DFT results

Ba<sub>3</sub>ZrSn<sub>2</sub>O<sub>9</sub> in #123; vdW-DF2 (remark: doubtful: it includes the strain energy of another functional's geometry); formation enthalpy -2.78 eV/atom
Li<sub>2</sub>MgHg in #225; DFT (PBE) (remark: without LO-TO splitting); top zone-centre optical mode 326 cm^-1
Pb<sub>2</sub>HfTiO<sub>6</sub> in #99; r²SCANh; calculated energy band gap 3.62 eV
GeSi<sub>7</sub> in #160, +0.8% biaxial strain in the (0001) plane; Tersoff (force field); average volume per atom 20.6 A^3/atom
SnGeBi2Te5 in P1, P1 order with 44% unlike pairs; DFT (PBEsol); E − E(Cm ordering) -0.559 meV/atom
BaCuZrO<sub>4</sub> in #107; DFT (PBEsol); average volume per atom 13.3 A^3/atom
ErNiSi<sub>3</sub> in #65; DFT (PBE); formation enthalpy -0.68 eV/atom
Tl4V2O7 in P-3m1; PBE+U; largest local magnetic moment (spin contribution) 0.000 Bohr magnetons
WMo3N2 in Imm2; DFT (PBE); average volume per atom 12.2 A^3/atom
Al3PAs2 in Imm2; r²SCAN+rVV10; formation enthalpy -0.65 eV/atom
GeSi<sub>2</sub> in #164, +2% biaxial strain in the (0001) plane; AM05; electron band mass 0.29 m0
LiAgS<sub>2</sub> in #58; optB88-vdW (remark: doubtful); hole effective mass (harmonic mean over directions) 2.577 m0